Calculated properties

Q: What does r²SCAN-L give for Ir substituting for Ru in RuNiCu (P3m1) (1 in 9) (remark: doubtful: it includes the strain energy of another functional's geometry)?
A: The substitutional energy is -0.4 eV.

Q: What does DFT-r2SCAN give for Si$_{\mathrm{Ge}}$ in SrAuCuGe$_{2}$ (I$\bar{4}$m2) (1 out of 10)?
A: The substitutional energy is 0.0 eV.

Task: estimate the DFT-r2SCAN result for Ge$_{\mathrm{Sc}}$ (8-fold site) in Sc$_{5}$Si$_{3}$ (P6$_{3}$/mcm) (1 out of 20).
Answer: substitutional energy 2.0 eV

Q: What does AM05 give for Hf$_{\mathrm{V}}$ (site 2 of 3) in Ba$_{5}$V$_{5}$O$_{14}$ (P$\bar{3}$m1) (1 out of 5) (remark: doubtful: it includes the strain energy of another functional's geometry)?
A: The substitutional energy is -1.9 eV.

Task: estimate the DFT-r2SCAN result for Sn substituting for In (site 4 of 4) in In7As5Sb2 (I-4m2) (1 in 14).
Answer: substitutional energy 1.1 eV

Task: estimate the DFT-r2SCAN result for Cu$_{\mathrm{W}}$ (4-fold site) in La$_{2}$W$_{3}$O$_{12}$ (C2/c) (1 out of 6).
Answer: substitutional energy 12.2 eV

Task: estimate the PET-OMat-S (machine-learned potential) result for B$_{\mathrm{P}}$ (site 1 of 2) in La$_{5}$P$_{4}$S (C2/m) (1 out of 12).
Answer: substitutional energy 4.3 eV

Q: What does DFT-r2SCAN give for Zn$_{\mathrm{Au}}$ in La$_{3}$Au$_{3}$Sb$_{4}$ (I$\bar{4}$3d) (1 out of 12) (remark: doubtful)?
A: The substitutional energy is 1.0 eV.

Q: What does DFT-HSE06 give for Cd substituting for In (5-fold site) in BaIrPdIn2 (Cmme) (1 in 12)?
A: The substitutional energy is 0.5 eV.

Task: estimate the r²SCAN+rVV10 result for Fe$_{\mathrm{Ir}}$ in Sr$_{2}$IrCoSi$_{2}$ (P$\bar{4}$m2) (1 out of 4).
Answer: substitutional energy 1.8 eV

Q: What does optB88-vdW give for Hf substituting for Zr in CrB-type ZrAl (Cmcm) (1 in 12) (remark: doubtful: it includes the strain energy of another functional's geometry)?
A: The substitutional energy is 0.1 eV.

Q: What does DFT-PBEsol give for Cd$_{\mathrm{Al}}$ in Sc$_{3}$RhAl$_{3}$Si$_{2}$ (P$\bar{6}$2m) (1 out of 9)?
A: The substitutional energy is 0.8 eV.

Q: What does r²SCAN+SOC give for Cd$_{\mathrm{Nb}}$ (site 2 of 2) in beta-NbPt$_{3}$ (1 out of 8) (remark: doubtful: it includes the strain energy of another functional's geometry)?
A: The substitutional energy is 2.0 eV.

Task: estimate the DFT-HSE06 result for Co$_{\mathrm{Mg}}$ in Mg$_{2}$PN$_{3}$ (Cmc2$_{1}$) (1 out of 12).
Answer: substitutional energy 1.6 eV

Task: estimate the r²SCAN+rVV10 result for Br$_{\mathrm{Se}}$ (4-fold site) in Bi$_{2}$Se$_{3}$O$_{10}$ (C2/c) (1 out of 6).
Answer: substitutional energy 5.3 eV

Task: estimate the r²SCAN+rVV10 result for Ga$_{\mathrm{Ge}}$ in Cu$_{2}$CdGeSe$_{2}$Te$_{2}$ (C2) (1 out of 4).
Answer: substitutional energy -0.8 eV